Simulation summary

acetic acid adsorbed on fluorinated monoclinic HfO2(-111), with 18.3 F per nm², coverage 0.76 per nm², intact
functional: r²SCAN+rVV10
remark: the surface is metastable, as it has a lower form; a bond of the surface opens
d_min(O_ads-Hf_surf): 2.16 Å
d_min(H···F) for O-H···F hydrogen bonds donated by the adsorbate: 1.60 Å
largest change in C–O bond distance upon adsorption: -0.059 Å
largest change in O–H bond distance upon adsorption: 0.027 Å
largest change in carbon-carbon bond length on adsorption: -0.015 Å